When a neutral In interstitial in SrInBi2 (P4/mmm) (32-atom cell) is calculated with r2SCAN, the near-Fermi-level density of states (DOS, window half-width ≈ 0.4 eV) is 0.432 states/eV per atom.